| Crystal | Symmetry | Method | Bulk resistivity times mean free path along the axis where the product is largest [×10⁻¹⁶ Ω m²] | Charge-current spin polarization Pj [%] |
|---|---|---|---|---|
| Bi3O10P2 | No. 2 | r2SCAN | 284 | -86 |